With r2SCAN+rVV10, we obtain for a Co₂PdNb₄Se₁₂(403̄) slab (#12) (spin-paired calculation) a surface energy σ of 0.3 J m⁻².